According to HSE06, Sc4WMn5 [No. 123] ((100)-layered antiferromagnetic order) has a net magnetic moment μ of 0.00 μ_B/atom.

At the PBEsol level, marcasite CoN2 shows a volume per atom of 7.5 Å³/atom.

According to LDA, Ga7P2N4Sb [No. 160] (remark: doubtful: it includes the strain energy of another functional's geometry) has a formation energy per atom of -0.30 eV per atom.

At the LDA level, CaTiIrAl [No. 129] (remark: doubtful: it includes the strain energy of another functional's geometry) shows a formation energy per atom of -0.34 eV per atom.

According to PBEsol, Nb9Ir [No. 12] has a mean distance between the Nb site and its first-shell neighbors of 2.951 angstrom.

According to PBEsol, Mg4Zn2S3Te3 [No. 156] (using the Cd4Zn2S3Te3 cell parameters) has a m_h* (harmonic average over directions) of 0.349 m_0, a G_Hill of 18.45 GPa, a Young's modulus (Voigt–Reuss–Hill average) of 48.13 GPa, a second-order elastic constant C11 of 73.29 GPa and a second-order elastic constant C12 of 28.68 GPa.

According to SevenNet-0 (machine-learned potential), Ti5Mo3 [No. 123] (uniaxial strain ∥ [001]: -1.5%) has a volume per atom of 16.0 Å³/atom.

At the r2SCAN level, 2H-SiC shows a K_0 of 228 GPa. As measured, SiC (β (cubic), F-43m) has a bulk modulus of 224 GPa.